Task: estimate the PBE result for AlTlS2 (space group C2/c).
Answer: net magnetization 0.0 Bohr magnetons per atom